Within SevenNet-0 (machine-learned potential), a silver substitutional on zinc (Ag_Zn) in cubic Zn2Ni6C (space group #225) (substitution level 1/8) is found to have a substitution energy of 1.23 eV.
Within GGA-PBEsol, a germanium substitutional on gallium (Ge_Ga) in orthorhombic VGaO4 (space group #63) (substitution level 1/6) is found to have a substitution energy of 1.76 eV.
Within r²SCAN, a cadmium substitutional on gold (Cd_Au) in rhombohedral AuCo2Si4 (space group #166) (substitution level 1/4) is found to have a substitution energy of 0.23 eV.
A nitrogen substitutional on carbon (N_C) in rhombohedral Y2CI2 (space group #166) (substitution level 1/7) was studied in rVV10, where its substitution energy equals -2.23 eV.
Within N12, a magnesium substitutional on niobium (Mg_Nb) in cubic NbO (space group #221) (substitution level 1/12) is found to have a substitution energy of 0.35 eV.
Within r²SCAN, a molybdenum substitutional on hafnium (Mo_Hf) (3-fold site) in hexagonal Hf4SeS (space group #187) (substitution level 1/16) is found to have a substitution energy of 2.32 eV.
Cd substituting for Hg in AgCuHgGeTe4 (space group I-4) (1 in 5) was studied in r²SCAN, where its substitution energy equals -0.63 eV.
Within HSE, a silicon substitutional on bismuth (Si_Bi) (3-fold site) in laitakarite (Bi4Se3) (substitution level 1/16) (remark: doubtful: it includes the strain energy of another functional's geometry) is found to have a substitution energy of 1.37 eV.